Calculated properties

Q: What does DFT (PBEsol) give for Nb5Ag3 (space group Cmm2)?
A: The V/N is 17.2 A^3/atom.

Task: estimate the CHGNet 0.3.0 (machine-learned potential) result for tetragonal Cu2CrGeSe4 (space group I-42m) ((001) plane strained biaxially by +3%).
Answer: E(ε) − E(0) 4.234 meV per atom and average in-plane normal stress (+ tensile, − compressive) 0.956 GPa

Q: What does hybrid DFT (HSE06) give for MoTi3S4Se4 (space group P3m1)?
A: The theoretical band gap is 0.00 eV.

Task: estimate the DFT (LDA) result for rhombohedral MgPbSSe (space group R3m) (uniaxial strain ∥ [0001]: -1.2%).
Answer: theoretical lowest direct band-gap energy E_dir 0.923 eV

Q: What does evGW@r2SCAN give for trigonal Ba2SrZr2HfO9 (space group P-3m1)?
A: The theoretical lowest direct band-gap energy E_dir is 5.750 eV.

Q: What does MACE-MPA-0 (machine-learned potential) give for monoclinic ScTa5 (space group C2/m)?
A: The lowest optical phonon frequency at Γ (imaginary shown as negative) is 58.74 cm⁻¹.

Q: What does DFT (LDA) give for trigonal HgSiS (space group P3m1)?
A: The theoretical lowest direct band-gap energy E_dir is 1.158 eV.

Q: What does DFT (PBEsol) give for beta-brass (CuZn) (space group Pm-3m) ((111) plane strained biaxially by +1.5%)?
A: The theoretical band gap is 0.00 eV.
In the lab, unstrained CuZn (Pm-3m) shows a band gap of 0 eV (metallic, no gap).